Calculated properties

At the LDA level, a neutral Zn antisite on the Li site (ZnLi) (site 2 of 2) in Li6ZnO4 in P4_2/nmc (44 atoms/cell) (remark: doubtful: the moment doesn't fit the electron count, so bands are partly filled on this k-mesh) shows a total magnetization of the cell of 0.890 μ_B and a max. atomic spin moment ms of 0.201 μ_B.

According to LDA, a neutral interstitial H atom (H_i) in AlN (48 atoms/cell) has a total magnetization of the cell of 1 μ_B and a max. atomic spin moment ms of 0.401 μ_B.

According to RPBE, Fe on the Mn site (FeMn) in K6MnO4 in P6_3mc (1/4 substitution) (remark: doubtful: the moment doesn't fit the electron count, so bands are partly filled on this k-mesh) has a total magnetization of the cell of 19.11 μ_B and a max. atomic spin moment ms of 4.151 μ_B.

According to PW91, Ga substituting for C in C in Ia-3 (1 in 32) has a total magnetization of the cell of 0.954 μ_B and a max. atomic spin moment ms of 0.186 μ_B.

According to PBE, a neutral Cl monovacancy (VCl) in hexagonal LaCl3 in P6_3/m (24 atoms/cell) has a total magnetization of the cell of 1 μ_B and a max. atomic spin moment ms of 0.378 μ_B.

At the LDA level, a neutral Ni antisite on the Zr site (NiZr) in Zr3Ni3Sb4 in I-43d (40 atoms/cell) (remark: doubtful) shows a total magnetization of the cell of 0.000 μ_B and a max. atomic spin moment ms of 0.000 μ_B.

According to LDA, a neutral Ge monovacancy (VGe) (site 1 of 2) in ordered Hf0.5Zr0.5GeO4 in I-4 (24 atoms/cell) has a total magnetization of the cell of 4 μ_B and a max. atomic spin moment ms of 0.656 μ_B.

According to HSE06@PBE, a neutral Cl vacancy in rock-salt CsCl in Fm-3m (32-atom cell) (remark: doubtful) has a total magnetization of the cell of 1 μ_B.

According to WC, a neutral Se monovacancy (VSe) (site 3 of 3) in HfSnSSe3 in P3m1 (24 atoms/cell) (remark: doubtful: the moment doesn't fit the electron count, so bands are partly filled on this k-mesh) has a total magnetization of the cell of 1.448 μ_B and a max. atomic spin moment ms of 0.175 μ_B.

According to r2SCAN, a neutral Y monovacancy (VY) in Y2ScAlO6 in R-3 (40 atoms/cell) has a total magnetization of the cell of 3 μ_B and a max. atomic spin moment ms of 0.554 μ_B.

According to r2SCAN+D3(BJ), a neutral As vacancy (site 4 of 4) in Ga5PAs4 in Cm (30-atom cell) (remark: doubtful) has a total magnetization of the cell of 0.323 μ_B and a max. atomic spin moment ms of 0.040 μ_B.

At the PBE level, a neutral P monovacancy (VP) in ordered InP0.25As0.25Sb0.5 in R3m (32 atoms/cell) (remark: doubtful) shows a total magnetization of the cell of 0.004 μ_B and a max. atomic spin moment ms of 0.001 μ_B.

At the PBE+D3(BJ) level, a neutral Te monovacancy (VTe) (3-fold site) in Sc2Te3 in R-3m (35 atoms/cell) (remark: doubtful) shows a total magnetization of the cell of 0.435 μ_B and a max. atomic spin moment ms of 0.084 μ_B.

At the PBE level, Al on the Sn site (AlSn) in ordered Sn0.5Ge0.5S0.5Te0.5 in R3m (1/7 substitution) shows a total magnetization of the cell of 0.927 μ_B and a max. atomic spin moment ms of 0.117 μ_B.

According to PBEsol+D3, In on the Cd site (InCd) in a sheet of CdCl2 (dopant: In, 25%) (remark: doubtful: the moment doesn't fit the electron count, so bands are partly filled on this k-mesh) has a total magnetization of the cell of 0.870 μ_B and a max. atomic spin moment ms of 0.515 μ_B.

According to LDA, O on the F site (OF) in CaCrF4 in I4/mcm (1/16 substitution) has a total magnetization of the cell of 15 μ_B and a max. atomic spin moment ms of 3.975 μ_B.